Calculations on a neutral vacancy on the Mo sublattice in CuMoZr2 in Fm-3m, cubic (32-atom cell) with HSEsol yield a density of states within about 0.4 eV of the Fermi level of 0.633 states/eV per atom.